1. EuBr2·H2O (Pnma): DFT-r2SCAN electron effective mass mn* (density of states) 0.27 m_e, CB effective density of states at 300 K 3.4e+18 cm^-3, energy offset of the next same-spin conduction band 0.00 eV, absolute energy difference between the majority- and minority-spin conduction band edges 0.31 eV, ΔE to next VB (same spin) 0.00 eV
2. RbCr(SeO4)2 (P-3): DFT-r2SCAN mean combined spin moment of each Cr atom and the polarization it induces 3 μ_B
3. CuKCl4 (P2_1/c): r²SCAN+rVV10 me* (5° from a*) 3.5 m_e, b-axis electron effective mass 12 m_e, effective mass mn* for electrons 5° away from the c axis 16 m_e
4. Cu2OF2 (Ibam): DFT-r2SCAN volumetric mass density 5.47 g/cm³
5. Ag5Sc4Y (P4/mmm): DFT-r2SCAN hyperbolic bandwidth 0.00 eV, interband ε2 averaged over 800–2500 nm 22
6. Ca2MnN3 (C2/c): r²SCAN shifted to the HSE06 gap long-wavelength refractive index 2.77, high-frequency dielectric constant 7.66, n(589 nm) 3.55, long-wavelength birefringence 0.070, Δn(589 nm) 0.561, direct absorption edge (α = 1 μm⁻¹) 1.81 eV
7. ZnCe2SrN4 (Cmcm): DFT-r2SCAN Zn–N nearest-neighbor distance 1.98 Å, Ce–N nearest-neighbor distance 2.31 Å, Sr–N nearest-neighbor distance 2.69 Å
8. EuPbF7 (P2_1): DFT-r2SCAN b-axis electron effective mass 22 m_e
9. Cs3NbSe4 (Pnma): r²SCAN+rVV10 hole effective mass along a 3.8 m_e, m*h,b 5.3 m_e, c-axis hole mass mh,c 14 m_e
10. MoVLiF6 (P-31c): r²SCAN+U atomic volume 11.7 Å3/atom
11. Bi2La6ON (Fm-3m): r²SCAN+rVV10 ε2 at 0.5 eV excluding the intraband (Drude) term 39, ε2 at 0.75 eV excluding the intraband (Drude) term 27, ε2 at 1 eV excluding the intraband (Drude) term 18, ε2 at 1.25 eV excluding the intraband (Drude) term 17, ε2 at 1.5 eV excluding the intraband (Drude) term 9.6, ε2 at 2 eV excluding the intraband (Drude) term 7.6
12. C14H19BO4 (P21): r²SCAN+rVV10 2p-projected electron count per C site in the occupied bands 2.9, mean energy of the filled carbon 2p states measured from the valence band edge -3.79 eV, 1s-projected electron count per H site in the occupied bands 0.7, mean energy of the filled hydrogen 1s states measured from the valence band edge -4.39 eV, 2p-projected electron count per B site in the occupied bands 1.3, mean energy of the filled boron 2p states measured from the valence band edge -3.78 eV
13. C14H13N2O6V (P-1): r²SCAN+rVV10 formation energy per atom -0.38 eV atom⁻¹
14. Ti5NbPt2 (P-4m2): DFT-r2SCAN volumetric mass density 9.29 g/cm³
15. PtIrMnTa (Pmmm): DFT-r2SCAN modulus of the Ta atomic spin moment with SO coupling 0.40 μ_B, modulus of the Mn atomic spin moment with SO coupling 3.36 μ_B, net spin moment μS from a spin-orbit calculation 2.88 μB per formula unit
16. Au2CaSi (Cmcm): DFT-r2SCAN G-modulus 24.7 GPa, tensile modulus 67.7 GPa, Poisson coefficient 0.37, volumetric mass density 9.20 g/cm³, hydrostatic bulk modulus 85.2 GPa, universal anisotropic index 0.50
17. In3Cu2NiZrSc2 (Amm2): DFT-r2SCAN ε2 at 3 eV excluding the intraband (Drude) term 13, ε2 at 5 eV excluding the intraband (Drude) term 8.2
18. In9Co2K (P6/mmm): DFT-r2SCAN formation energy per atom -0.11 eV atom⁻¹
19. SnRhNb14 (Cmmm): DFT-r2SCAN Drude plasma frequency 4.24 eV, rms band velocity at the Fermi level 3.62 ×10⁵ m/s, ρ0 × λ 10.7 ×10⁻¹⁶ Ω m², ħω_p,min 3.33 eV, largest principal plasma frequency 5.29 eV, resistivity–mean free path product along the best axis 6.88 ×10⁻¹⁶ Ω m²
20. Cr5ZrP3 (P2_1/m): DFT-r2SCAN Zr 4d projected DOS at the Fermi level (states/eV per Zr atom) 0.43, Cr 3d projected DOS at the Fermi level (states/eV per Cr atom) 0.57, P 3p projected DOS at the Fermi level (states/eV per P atom) 0.080
21. Ir2MgB2 (Fddd), 193Ir nuclear gamma resonance (NGR) spectrum: DFT-r2SCAN Ir IS vs. Ir metal 1.00 mm/s
22. C15H12BrN3O (P2_1): r²SCAN+rVV10 mean Bader atomic volume of carbon 10.2 Å3, mean Bader atomic volume of hydrogen 6.1 Å3, mean Bader atomic volume of oxygen 18.1 Å3, mean Bader atomic volume of nitrogen 14.7 Å3, mean Bader atomic volume of bromine 34.5 Å3
23. In2Rb2As3 (C2/m): r²SCAN+rVV10 formation energy per atom -0.49 eV atom⁻¹
24. La4PNSe2 (P2/m): r²SCAN+rVV10 worst-axis ρ0λ 34.2 ×10⁻¹⁶ Ω m²